Computed values

formula; symmetry; case; method; remark; Fermi surface area summed over both spins [Å⁻²]; mean Fermi velocity [×10⁵ m/s]; density of states at the Fermi level [states/(eV atom)]
Ti₂AlN; P6₃/mmc, #194; -; HSE06 hybrid DFT; not checked against measurements; 21.6; 5.34; 0.362
ScNi; Pm3̄m, #221; -; TASK; not checked against measurements; 42.6; 6.86; 0.607
MgZn2-type ScRu₂; -; -; r2SCAN with spin–orbit coupling; not checked against measurements; 29.2; 3.25; 1.05
CaPt₂Ge₂; P4/nmm, #129; -; r2SCAN meta-GGA; "not checked against measurements; the lattice has imaginary phonons at 295 K in one or more functionals"; 22.6; 6.58; 0.413
Cr3Si-type Mo₃Sn; -; -; HSE06 hybrid DFT; not checked against measurements; 30.8; 6.92; 0.467
Ni₃Sb; Pmmn, #59; with the a axis shorter than b; LAK; not checked against measurements; 35.7; 4.57; 0.700
LuNiC₂; Amm2, #38; -; LAK; "not checked against measurements; the lattice has imaginary phonons at 295 K in one or more functionals"; 14.4; 5.15; 0.208
AlB2-type tantalum diboride; P6/mmm, #191; -; HSE06 hybrid DFT; not checked against measurements; 53.1; 11.3; 0.280
Heusler Pd₂ScAl; -; -; r2SCAN with spin–orbit coupling; "not checked against measurements; the lattice has imaginary phonons at 295 K in one or more functionals"; 31.2; 6.92; 0.461
CrB-type NbB; Cmcm; -; TASK; not checked against measurements; 21.3; 7.40; 0.215
D0a Cu₃Al; -; with the a axis shorter than b; HSE06 hybrid DFT; not checked against measurements; 40.0; 12.8; 0.255
D022 VNi₃; -; -; TASK; not checked against measurements; 25.5; 3.92; 0.516
η2-CuAl; -; -; r2SCAN meta-GGA; not checked against measurements; 25.0; 11.6; 0.193
YCu₂Si₂; I4/mmm, #139; -; LAK; not checked against measurements; 18.6; 8.26; 0.233
CuAu3; Pm-3m; -; LAK; not checked against measurements; 31.4; 12.4; 0.272
Ca2MgPt2; Immm; -; TASK; not checked against measurements; 20.9; 8.19; 0.381